1. orthorhombic Pd2Ca2Si in Immm, #71: r2SCAN E_f -0.79 eV atom⁻¹
2. CdGeAsP in Cc: r2SCAN C11 120 GPa, C12 31.8 GPa, C13 53.2 GPa, C22 120 GPa, C23 53.3 GPa, C33 90.2 GPa
3. Y2Cu7Al in P-4m2: r2SCAN Y 4d PDOS at EF (states/eV/Y atom) 0.87, Cu 3d PDOS at EF (states/eV/Cu atom) 0.10, Al 3p PDOS at EF (states/eV/Al atom) 0.61
4. Ca2Pd2Pt in C2/c: r2SCAN real permittivity ε′ at 633 nm -0.66, Im(ε) at 633 nm 15
5. tetragonal AuPd3La2Si4 in P-4m2, #115: r2SCAN abs. cross section per particle volume (small sphere in water, 400–700 nm) 21 μm²/μm³, abs. cross section per particle volume (small sphere in water, 700–1350 nm) 7.4 μm²/μm³
6. monoclinic TiZr2HfN4 in P2/m, #10: r2SCAN abs. cross section per particle volume (small sphere in water, 400–700 nm) 59 μm²/μm³, abs. cross section per particle volume (small sphere in water, 700–1350 nm) 1.3 μm²/μm³
7. CaLaRu6B4 in Pmmm, 99Ru Mössbauer spectrum: r2SCAN site-averaged isomer shift δIS (rel. to Ru metal) -0.18 mm/s
8. tetragonal Zn4RuHf5 in P4/mmm, #123: r2SCAN electron occupation of the 5d subshell per hafnium atom 3.4, Hf 5d-band center vs. EF (occupied states) -2.29 eV, electron occupation of the 4d subshell per ruthenium atom 7.3, Ru 4d-band center vs. EF (occupied states) -3.10 eV, electron occupation of the 3d subshell per zinc atom 9.9, Zn 3d-band center vs. EF (occupied states) -7.54 eV
9. monoclinic VInCl4 in C2/c, #15: r2SCAN+U+rVV10 ⟨μ_spin(V)⟩ including induced moments 2 Bohr magnetons
10. Au8ZnIn2 in Immm: r2SCAN Au 5d PDOS at EF (states/eV/Au atom) 0.078, Zn 3d PDOS at EF (states/eV/Zn atom) 0.006, In 5s PDOS at EF (states/eV/In atom) 0.14, In 5p PDOS at EF (states/eV/In atom) 0.41
11. orthorhombic AlRu6Hf5 in Immm, #71: r2SCAN ε2 at 3 eV excluding the intraband (Drude) term 18, ε2 at 5 eV excluding the intraband (Drude) term 15
12. triclinic HfSc3Y in P-1, #2: r2SCAN C11 107 GPa, C12 33.3 GPa, C13 40.3 GPa, C22 103 GPa, C23 35.0 GPa, C33 109 GPa